Calculated properties

GeSi₉ (R3m, rhombohedral) / DFT-PBE / a-axis lattice constant: 3.884 Å / c-axis lattice parameter: 47.57 Å / density: 2.608 g/cm^3 / mean nearest-neighbor separation: 2.371 Å
Li₂NbAsO₆ (R3, rhombohedral), +1.5% uniaxial strain parallel to [0001] / DFT-PBEsol / a-axis lattice constant: 5.045 Å / c-axis lattice parameter: 14.19 Å / density: 4.424 g/cm^3 / mean nearest-neighbor separation: 1.907 Å / shortest bond length from Nb to its first coordination sphere: 1.915 Å / longest Nb bond length in the first coordination shell: 2.080 Å
NbTaV₂Si₄ (Pmmm, orthorhombic), under 16 GPa / DFT-PBEsol / a-axis lattice constant: 3.271 Å / cell length b: 4.264 Å / c-axis lattice parameter: 7.483 Å / density: 7.767 g/cm^3 / mean nearest-neighbor separation: 2.463 Å / shortest bond length from V to its first coordination sphere: 2.438 Å
MgS (P6₃mc, hexagonal) / DFT-PBEsol / a-axis lattice constant: 4.001 Å / c-axis lattice parameter: 26.01 Å / density: 2.076 g/cm^3 / mean nearest-neighbor separation: 2.445 Å / shortest bond length from Mg to its first coordination sphere: 2.442 Å / longest Mg bond length in the first coordination shell: 2.450 Å; vs experiment: MgS (cubic, Fm-3m): density 2.68 g/cm³ (theoretical density)
La₂Cl₃I₃ (Amm2, orthorhombic), -1.5% uniaxial strain parallel to [100] / PBE+D3(BJ) / a-axis lattice constant: 9.309 Å / cell length b: 4.338 Å / c-axis lattice parameter: 12.35 Å / density: 5.094 g/cm^3 / mean nearest-neighbor separation: 3.031 Å / shortest bond length from I to its first coordination sphere: 3.267 Å
Mn₂SeTe (P2/m, monoclinic), -1.5% uniaxial strain parallel to [001] / DFT-r2SCAN / a-axis lattice constant: 4.008 Å / cell length b: 4.007 Å / c-axis lattice parameter: 5.550 Å / density: 5.896 g/cm^3 / mean nearest-neighbor separation: 2.775 Å / shortest bond length from Se to its first coordination sphere: 2.775 Å
InGaN₂ (P3m1, trigonal), -2% uniaxial strain parallel to [11-20] / DFT-PBEsol / a-axis lattice constant: 3.355 Å / c-axis lattice parameter: 5.521 Å / density: 6.649 g/cm^3 / mean nearest-neighbor separation: 1.986 Å / shortest bond length from In to its first coordination sphere: 2.097 Å / longest In bond length in the first coordination shell: 2.168 Å
WSSe (P-6m2) / PBE+D3(BJ) / a-axis lattice constant: 3.214 Å / c-axis lattice parameter: 12.46 Å / density: 8.780 g/cm^3 / mean nearest-neighbor separation: 2.473 Å
In₂AlAs₃ (P3m1, trigonal), -2% uniaxial strain parallel to [1-100] / DFT-PBEsol / a-axis lattice constant: 4.149 Å / c-axis lattice parameter: 10.33 Å / density: 5.118 g/cm^3 / mean nearest-neighbor separation: 2.529 Å / shortest bond length from In to its first coordination sphere: 2.588 Å / longest In bond length in the first coordination shell: 2.636 Å
InPtZn (Imma, orthorhombic), +2.4% uniaxial strain parallel to [001] / DFT-PBEsol / a-axis lattice constant: 5.079 Å / cell length b: 5.443 Å / c-axis lattice parameter: 7.320 Å / density: 12.32 g/cm^3 / mean nearest-neighbor separation: 2.726 Å / shortest bond length from Pt to its first coordination sphere: 2.610 Å
AgCd₂AlS₄ (Pmn2₁, orthorhombic) / DFT-PBEsol / a-axis lattice constant: 8.047 Å / cell length b: 6.867 Å / c-axis lattice parameter: 6.575 Å / density: 4.460 g/cm^3 / mean nearest-neighbor separation: 2.355 Å / shortest bond length from S to its first coordination sphere: 2.260 Å
Ta₂W₃S₅Se₅ (Cm, monoclinic) / PBE+D3(BJ) / a-axis lattice constant: 12.44 Å / cell length b: 3.280 Å / c-axis lattice parameter: 14.71 Å / density: 8.497 g/cm^3 / mean nearest-neighbor separation: 2.463 Å / conventional unit cell angle β: 107.1 °
hexagonal ReB2 (P63/mmc), at 8 GPa / DFT-r2SCAN / a-axis lattice constant: 2.883 Å / c-axis lattice parameter: 7.433 Å / density: 12.90 g/cm^3 / mean nearest-neighbor separation: 1.945 Å / shortest bond length from Re to its first coordination sphere: 2.214 Å / longest Re bond length in the first coordination shell: 2.242 Å; vs experiment: ReB2 (P63/mmc) at ambient pressure: density 12.7 g/cm³; ReB2 (hexagonal, P63/mmc) at ambient pressure: a = 2.9, c = 7.478 Å (powder)
VCo₂NiSi₂ (Pmn2₁, orthorhombic) / DFT-PBE / a-axis lattice constant: 3.638 Å / cell length b: 5.671 Å / c-axis lattice parameter: 6.839 Å / density: 6.678 g/cm^3 / mean nearest-neighbor separation: 2.324 Å / shortest bond length from V to its first coordination sphere: 2.516 Å
BaCaV₂O₆ (P4/mmm, tetragonal), ferromagnetic configuration / DFT-PBE / a-axis lattice constant: 3.890 Å / c-axis lattice parameter: 7.756 Å / density: 5.309 g/cm^3 / mean nearest-neighbor separation: 2.079 Å
HfVNb2N4 (P2/m), +0.8% biaxial strain in the (100) plane / DFT (LDA) / a-axis lattice constant: 5.220 Å / cell length b: 3.083 Å / c-axis lattice parameter: 5.368 Å / density: 9.632 g/cm^3 / mean nearest-neighbor separation: 2.140 Å / shortest bond length from Hf to its first coordination sphere: 2.162 Å
Pb₂FeB₂O₆ (P2₁/c, monoclinic) / PBE+U / a-axis lattice constant: 5.723 Å / cell length b: 9.193 Å / c-axis lattice parameter: 6.380 Å / conventional unit cell angle β: 115.5 °
Er4Dy7Mn4Pb9 (Cmmm) / DFT-PBE / a-axis lattice constant: 14.11 Å / cell length b: 21.14 Å / c-axis lattice parameter: 4.136 Å
Ge₆SSe₃Te₂ (C2/m, monoclinic) / DFT-r2SCAN / a-axis lattice constant: 17.65 Å / cell length b: 4.033 Å / c-axis lattice parameter: 8.104 Å / density: 5.692 g/cm^3 / mean nearest-neighbor separation: 2.766 Å / conventional unit cell angle β: 103.9 °
SrSnO₃ (Imma, orthorhombic) / DFT-PBEsol / a-axis lattice constant: 5.718 Å / cell length b: 8.056 Å / c-axis lattice parameter: 5.773 Å / density: 6.353 g/cm^3 / mean nearest-neighbor separation: 2.147 Å; vs experiment: SrSnO3 (orthorhombic, Pnma): density 6.56 g/cm³ (powder, X-ray density)
Sc₂GaN₃ (I4/mmm, tetragonal), -2.4% uniaxial strain parallel to [001] / DFT-PBEsol / a-axis lattice constant: 3.149 Å / c-axis lattice parameter: 12.84 Å / density: 5.260 g/cm^3 / mean nearest-neighbor separation: 2.099 Å / shortest bond length from N to its first coordination sphere: 2.098 Å / longest N bond length in the first coordination shell: 2.227 Å
In8P5As3 (Pm), +0.8% uniaxial strain along [100] / DFT-PBE / a-axis lattice constant: 7.049 Å / cell length b: 8.514 Å / c-axis lattice parameter: 7.373 Å / density: 4.872 g/cm^3 / mean nearest-neighbor separation: 2.597 Å / shortest bond length from As to its first coordination sphere: 2.650 Å
Ni₄GeSi₃ (Pm, monoclinic), under 16 GPa / DFT-PBE / a-axis lattice constant: 5.096 Å / cell length b: 3.333 Å / c-axis lattice parameter: 5.452 Å / density: 7.023 g/cm^3 / mean nearest-neighbor separation: 2.258 Å
WMoSe₂Te₂ (P3m1, trigonal), under 0.5 GPa / PBE+D3(BJ) / a-axis lattice constant: 3.380 Å / c-axis lattice parameter: 13.13 Å / density: 8.859 g/cm^3 / mean nearest-neighbor separation: 2.598 Å / shortest bond length from Mo to its first coordination sphere: 2.536 Å / longest Mo bond length in the first coordination shell: 2.709 Å